3C-silicon carbide [No. 216], substitutional B on the Si site neighboring a Si vacancy, 3C polytype, charge -1, spin 1, about Cs symmetry, nucleus: Si with 4 C at 1.84 to 1.90 Å, 1.84 Å from the atom with the most spin | PBEsol on HSE06 geometries (remark: the ground state is unsure; may be spin-contaminated; the isotropic part lacks core polarization) | Si-29 contact hyperfine constant 10.6 MHz | anisotropic HF interaction constant b for ²⁹Si (defined by A∥ = a + 2b) 0.02 MHz